First-principles data

A Zr substitutional on Al paired with a Ga substitutional on Al in alpha-Al2O3 [R-3c] (charge 0, spin 1/2, about C1 symmetry, nucleus: Al with 6 O at 1.84 to 2.01 Å, 3.5 Å from the atom with the most spin) was studied in DD-PBE0 on HSE06 geometries (remark: this charge is never the stable one), where its e²qQ/h of ²⁷Al equals -6.10 MHz and its Voronoi spin population of the atom equals 0.005 electrons.
Within HSE, a W substitutional on Al in w-AlN (charge +1, spin 1, about C3v symmetry, nucleus: Al with 4 N at 1.89 to 1.91 Å, 3.26 Å from the atom with the most spin, mean of 3 alike) (remark: the sign means little, as η is near 1) is found to have an e²qQ/h of ²⁷Al of -1.64 MHz and an asymmetry parameter η of 0.91.